DFT results

With ωB97X, we obtain for ditin trioxide (Sn$_2$O$_3$) in R$\bar{3}$ a computed electronic band gap of 7.33 eV.
With r2SCAN+rVV10, we obtain for Ni1 Si2 Sr1 in R$\bar{3}$m an average DOS within approximately ±0.2 eV of the Fermi level of 0.299 states/eV per atom, a mean magnitude of the group velocity on the Fermi surface of 6.549 10⁵ m/s, an isotropically averaged Drude plasma energy of 4.535 eV, an in-plane Drude plasma frequency of 5.034 eV, a Drude plasma energy ħω_p along the c axis of 3.322 eV and a ρ$_{0λ}$ averaged over transport directions of 17.61 10⁻¹⁶ Ω m².
With r2SCAN+D3(BJ)-ATM, we obtain for La4AsPI4 in C2/m a computed electronic band gap of 0.00 eV.
Calculations on Nb1 O10 V3 in Pm with rVV10 (remark: doubtful: the cell and its end members may not have kept one structure) yield an alloy formation enthalpy from the Pmmn parent compounds V$_2$O$_5$ and Nb$_2$O$_5$ of 15.57 meV atom⁻¹.
With MACE-MPA-0 (machine-learned potential), we obtain for B3 Ga1 In1 P5 in Cm (remark: without LO-TO splitting) a highest Γ-point phonon frequency of 484 cm-1.
Calculations on Al1 Au2 Cd1 Ga1 S8 Zn3 in P1 with r2SCAN yield a Hill shear modulus of 23.43 GPa, an E$_{Hill}$ of 61.95 GPa, a Voigt-Reuss-Hill Poisson ratio ν$_{VRH}$ of 0.322, a polycrystalline longitudinal sound velocity of 4.152 km/s and a speed of sound (shear waves, polycrystal) of 2.127 km/s.
With TM, we obtain for Mg1 Mn2 Se2 Te1 in Imm2 (on the lattice of MgZn2Se2Te) a net magnetic moment μ of 1.67 μ_B/atom.
Calculations on Ag4 Al1 Ga1 Pd2 in P$\bar{6}$m2 with SevenNet-l3i5 (machine-learned potential) yield a lowest ω$_{opt}$(Γ) (< 0 if imaginary) of 55.98 cm-1.
With r2SCAN, we obtain for Cd2 Se1 Te1 in Pmn2$_1$ (remark: without LO-TO splitting) a highest Γ-point phonon frequency of 180 cm-1.
Calculations on Cd2 Hg1 Mg1 S4 in P3m1 with PBEsol (remark: doubtful: two programs disagree under PBEsol) yield a lattice thermal conductivity in the c direction at 300 K of 2.035 W/m·K.
With AM05, we obtain for C1 Pb5 Si1 Sn1 in I$\bar{4}$ (remark: doubtful: it includes the strain energy of another functional's geometry) an alloy formation enthalpy from the I$\bar{4}$ parent compounds SnPb$_5$Si$_2$ and SnPb$_5$C$_2$ of 9.117 meV atom⁻¹.
Calculations on Cs2POF5 in I4mm with MS-PBEl yield a volume of 21.5 A^3/atom.
Calculations on Cd2 Ga1 N4 P1 in Pmn2$_1$ with WC (remark: doubtful: it includes the strain energy of another functional's geometry) yield a heat of formation of -0.22 eV/atom.
Calculations on La2ZrTaGe2 in Immm with PBEsol yield a bulk modulus of 71 GPa.
Calculations on O4 Si1 Sn1 in Cmmm (at 15 GPa) with PET-OMat-S+D3(BJ) (machine-learned potential) yield an isotropic average of the lattice thermal conductivity tensor at 300 K of 36.80 W/m·K and an average κ$_L$ at 300 K (isotopically pure) of 38.43 W/m·K.
Calculations on Ca2 Cd3 O6 Zn1 in C2 with vdW-DF2 (remark: doubtful: it includes the strain energy of another functional's geometry) yield a heat of formation of -1.86 eV/atom.
Calculations on Cd2 Mg3 Se6 Zn1 in P1 with r2SCAN (remark: without LO-TO splitting) yield a highest Γ-point phonon frequency of 295 cm-1.
With PBEsol, we obtain for N8 Sn5 Zr1 in R$\bar{3}$m (remark: doubtful) an ε(0) of 25.1.
With LDA, we obtain for Ag1 Cl4 Cs2 F2 Tl1 in I4/mmm a computed electronic band gap of 0.00 eV.
With MS-PBEl, we obtain for C1 Lu1 S1 Sc1 in R3m a computed electronic band gap of 0.00 eV.
With EAM (force field), we obtain for TiMo7 in Cmmm a bulk modulus of 233 GPa.
With HSE06, we obtain for Cd4 Mn1 Se2 Te3 in Imm2 (remark: not the ground state; without LO-TO splitting) a highest Γ-point phonon frequency of 201 cm-1.
In experiments on ZrSiO4 (phase not stated) at ambient pressure, the electronic permittivity is 3.8 (refractive index squared). In experiments on ZrSiO4 (zircon, I41/amd) at ambient pressure, the refractive index is 1.97 (approximate mean index) and the size of the birefringence is 0.055 (single crystal, visible). With PBEsol, we obtain for reidite (zirconium(IV) silicate) in I4$_1$/a (at 15 GPa) a lowest ω$_{opt}$(Γ) (< 0 if imaginary) of 209.3 cm-1, a mean high-frequency relative permittivity of 4.553, a n$_∞$ (orientational average) of 2.134 and a double refraction (n$_e$ − n$_o$) of -0.004.
With PBEsol, we obtain for Pb3 S2 Se1 in Cmc2$_1$ (on the lattice of Hg3S2Se) (remark: doubtful: differences from other cells or methods may come from unequal k-meshes, smearings or other settings; without LO-TO splitting) a highest Γ-point phonon frequency of 267 cm-1.